DFT results

When Hf₄Ta₂PbB₈Bi (001) [Imm2] is calculated with r2SCAN, the surface energy per unit area is 0.1 J/m2.
When Sr₃B₂N₄ (211) [Pm3̄m] is calculated with r2SCAN+rVV10 (remark: perhaps lowered by a distortion), the surface energy per unit area is 1.2 J/m2.
When the (0001) surface of HfMoSi2N5 [R3m] is calculated with r2SCAN, the surface energy per unit area is 0.1 J/m2.
We ran r2SCAN on the (-231) surface of Y15Ga3TeS11 [P1] and found that its surface energy per unit area is 0.7 J/m2.
When the (100) surface plane of zinc(II) nitrate (Zn(NO₃)₂) [Pa3̄] is calculated with r2SCAN, the surface energy per unit area is 0.3 J/m2.
When the (10-10) surface of YZn3P3 [P63/mmc] is calculated with r2SCAN, the surface energy per unit area is 0.7 J/m2.
When Hf₃Sb₂ (001) [I4/mmm] is calculated with r2SCAN, the surface energy per unit area is 0.5 J/m2.
When Y₅Rh₄Ge₁₀ (210) [P4/mbm] is calculated with r2SCAN, the surface energy per unit area is 1.4 J/m2.
When indium orthovanadate-I (110) is calculated with r2SCAN+rVV10, the surface energy per unit area is 0.6 J/m2.
We ran PBEsol on RuSiAsP (011) [Pnma] and found that its surface energy per unit area is 1.4 J/m2.
We ran r2SCAN on Ac₃GeN (110) [Pm3̄m] and found that its surface energy per unit area is 0.8 J/m2.
When the (01-11) surface of CaPbBi2Te5 [P3m1] is calculated with r2SCAN (remark: perhaps lowered by a distortion), the surface energy per unit area is 0.1 J/m2.
We ran r2SCAN+U+rVV10 on the (-121) surface of VO2(OH) [P-1] (remark: perhaps lowered by a distortion) and found that its surface energy per unit area is 0.5 J/m2.
When thortveitite-type scandium digermanate (201̄) is calculated with r2SCAN, the surface energy per unit area is 1.1 J/m2.
We ran r2SCAN on NbAlSb (001) [P4/nmm] and found that its surface energy per unit area is 0.7 J/m2.
When Au₄Ti₃O₈ (022̄1) [R3̄m] is calculated with r2SCAN (remark: may be polar), the surface energy per unit area is 0.9 J/m2.
When η′-Cu₆Sn₅ (111̄) is calculated with RPBE, the surface energy per unit area is 0.6 J/m2.
When PtAlSi (201) [Cmce] is calculated with r2SCAN, the surface energy per unit area is 1.5 J/m2.
We ran r2SCAN on Zr₂Ni₆Rh (111) [C2/m] and found that its surface energy per unit area is 2.4 J/m2.
We ran r2SCAN on NiCo₃Sn₆Te₆ (011̄) [P1] and found that its surface energy per unit area is 0.7 J/m2.
We ran r2SCAN on the (11-1) surface of Sr29Ac2O32 [C2/m] (remark: may be polar) and found that its surface energy per unit area is 1.0 J/m2.
We ran r2SCAN+rVV10 on SrCdPF (101) [P4/nmm] and found that its surface energy per unit area is 0.9 J/m2.
When Sb₄Te (100) [C2/m] is calculated with r2SCAN+D4, the surface energy per unit area is 0.1 J/m2.
We ran r2SCAN on Fe₃Te₄ (310) [C2/c] (remark: perhaps lowered by a distortion) and found that its surface energy per unit area is 0.3 J/m2.
When Li₂HgSn₂F₁₂ (0001) [R3̄] is calculated with r2SCAN+rVV10, the surface energy per unit area is 0.6 J/m2.
We ran r2SCAN on Pb₁₅NiS₃₂ (221̄) [C2] (no spin) and found that its surface energy per unit area is 0.2 J/m2.
We ran r2SCAN on Hf₃Sn₂O₈ (100) [P2₁/c] and found that its surface energy per unit area is 0.1 J/m2.
When the (101̄0) surface plane of trisodium arsenide (Na₃As) [P6₃/mmc] is calculated with r2SCAN+rVV10 (remark: may be polar), the surface energy per unit area is 0.7 J/m2.
When the (201) surface plane of vanadium(II) oxide (VO) [Pmmn] is calculated with r2SCAN, the surface energy per unit area is 1.9 J/m2.
We ran r2SCAN on Ag₂VO₄ (011̄5) [R3̄m] and found that its surface energy per unit area is 0.6 J/m2.
When BaPd₄Al₂Si₂ (001) [P4/mmm] (another cut) is calculated with r2SCAN, the surface energy per unit area is 1.1 J/m2.
We ran r2SCAN+rVV10 on RhPt₂ (0001) [P3̄m1] and found that its surface energy per unit area is 1.9 J/m2.